First-principles data

Cd$_2$Cs$_4$SeS$_3$ (space group Cm, monoclinic) / DFT (PBEsol) / atomic volume 34.6 Å^3/atom
Cd$_2$MgS$_2$Te (space group P3m1, trigonal), (0001) biaxial strain, ε = +4.5% / HSE06 hybrid DFT / atomic volume 29.3 Å^3/atom
Au$_8$FeMnSc$_2$ (space group I4/mmm, tetragonal) / PET-OMat-S (machine-learned potential) / atomic volume 17.7 Å^3/atom
CoGe2 (space group Cmce) / HSE06 hybrid DFT / atomic volume 13.9 Å^3/atom
In$_3$Zn$_3$Pt$_2$PdZr$_3$ (space group Imm2, orthorhombic), external pressure of 20 GPa / PET-OMAD-S (machine-learned potential) / atomic volume 15.6 Å^3/atom
CdPb$_4$STe$_4$ (space group R$\bar{3}$m, rhombohedral) / TM / atomic volume 30.7 Å^3/atom
ZnBeSeTe (space group Pmm2, orthorhombic), +3.6% uniaxial deformation along [001] / r2SCAN meta-GGA / atomic volume 23.0 Å^3/atom
HgAcO$_6$I (space group P312, trigonal) / r2SCAN+D3(BJ) / atomic volume 15.6 Å^3/atom